DFT results

Ga₂GeTe in No. 122; r2SCAN meta-GGA; formation energy: -0.24 eV/atom
CsRbCd₂P₂ in No. 99; DFT-LDA; theoretical smallest direct gap: 0.461 eV
NaInZrF6 in P312; MS-B86bl; hole mass (harmonic mean over directions): 1.881 m_e
YRuPdSi₂ in No. 119; DFT (PBEsol); resistivity at 300 K: 19.7 μΩ cm
BePb₃STe₃ in No. 160; r2SCAN meta-GGA; formation energy: -0.39 eV/atom
Tl2BaSn2Te4 in C2/m; MS1; formation energy: -0.58 eV/atom
Y₂Si₃Ge in No. 20; rev-vdW-DF2; density of states within about 0.4 eV of the Fermi level: 0.391 states/eV per atom
Hf₃TiCN₃ in No. 99; r2SCAN meta-GGA; theoretical band gap: 0.00 eV
ZnCd₃Zr₄Bi₄ in No. 107; DFT (PBEsol); volume: 23.8 Å³/atom
Hg₂Ga₂S₃Te in No. 156, at 1 GPa; rVV10; volume: 26.5 Å³/atom
Zn₄SSeTe₂ in No. 38; OFR2; electron effective mass: 0.13 m_e
TiCrC in No. 129; PBEsol+DMFT; theoretical band gap: 0.00 eV